With r²SCAN, we obtain for Nb2RuTe4 (C2/m, monoclinic) a permittivity at 633 nm (ε1) of 10 and a permittivity at 633 nm (ε2) of 14.

Calculations on Ge2MnTi (Pbam, orthorhombic) with r²SCAN yield a volume of 14.8 Å³ per atom.

With r2SCAN+U+rVV10, we obtain for Cl6Rb2TiTl (Pmmn, orthorhombic) a sizes of spin moments (with spin-orbit coupling, Ti) of 0.83 μB and a net spin moment (with spin-orbit coupling) of 1.00 μB per formula unit.

With r2SCAN+rVV10, we obtain for K2BaBiH (P4/mmm) an energy above hull of 4 meV/atom, a cohesive energy of 2.48 eV/atom, a density of 4.46 g/cm³ and a formation energy with spin-orbit coupling of -0.672 eV/atom.

With r²SCAN, we obtain for Ca2Pd2Sr (C2/c, monoclinic) a mean Bader charge (Sr) of 1.27 e, a mean Bader charge (Ca) of 1.18 e and a mean Bader charge (Pd) of -1.81 e.

With r²SCAN, we obtain for BCoMn (Pmma, orthorhombic) a mean Bader basin volume (Mn) of 9.1 Å³, a mean Bader basin volume (Co) of 10.4 Å³ and a mean Bader basin volume (B) of 8.3 Å³.

Calculations on Ba3Ge2Sb2 (Immm, orthorhombic) with r2SCAN+rVV10 yield a volume of 35.0 Å³ per atom.

Calculations on C2CuNaO6 (R-3, rhombohedral) with r²SCAN yield an electron density of states mass of 15 m_e, an effective density of conduction states at 300 K of 1.5e+21 per cm³, a distance to the next conduction band of its spin of 0.00 eV, a distance to the conduction bottom of the other spin of 4.66 eV, a hole mass of 4.1 m_e and a hole density of states mass of 11 m_e.

With r²SCAN, we obtain for BiZr (Cmcm, orthorhombic) a shear modulus of 52.9 GPa, a Young's modulus of 133 GPa, a Poisson ratio of 0.25, a density of 9.82 g/cm³, a hydrostatic bulk modulus of 88.0 GPa and a universal anisotropy index of 0.58.

With r²SCAN, we obtain for Sc2Si5W4 (Ibam, orthorhombic) a nearest neighbours (Si–Si) of 2.42 Å, a nearest neighbours (W–Si) of 2.45 Å, a nearest neighbours (W–W) of 2.57 Å and a nearest neighbours (Sc–Si) of 2.71 Å.

With r2SCAN+rVV10, we obtain for AgSe3ThTl (Cmcm, orthorhombic) an electrons per atom (filled shells, Tl 6s) of 1.9, a band centre from the valence band top (filled shells, Tl 6s) of -4.36 eV, an electrons per atom (filled shells, Tl 6p) of 0.9, an electrons per atom (filled shells, Ag 4d) of 9.8, a band centre from the valence band top (filled shells, Ag 4d) of -3.81 eV and an electrons per atom (filled shells, Th 6d) of 2.3.

With r2SCAN+rVV10, we obtain for RbTcO2F4 (P-421m) a distance to the next valence band of 0.00 eV.

Calculations on AgSb2Zr6 (P-62m, hexagonal) with r²SCAN yield an elastic constant (C11) of 198 GPa, an elastic constant (C12) of 82.9 GPa, an elastic constant (C13) of 86.9 GPa, an elastic constant (C33) of 150 GPa and an elastic constant (C44) of 69.9 GPa.

Calculations on IrNi2Si (Fmmm, orthorhombic) with r²SCAN yield a site moments (Ir) of 0.17 μB.

With r²SCAN, we obtain for Ti5Co4Ni (P4/mmm) a states at the Fermi level of 0.71 per eV per atom.

Calculations on SrCaCu2Ga2 (P-3m1) with r²SCAN yield an electrons per atom (filled shells, Cu 3d) of 9.8, a band centre from the Fermi level (filled shells, Cu 3d) of -3.00 eV, an electrons per atom (filled shells, Ga 4s) of 1.6, a band centre from the Fermi level (filled shells, Ga 4s) of -6.13 eV, an electrons per atom (filled shells, Ga 4p) of 2.9 and a band centre from the Fermi level (filled shells, Ga 4p) of -1.79 eV.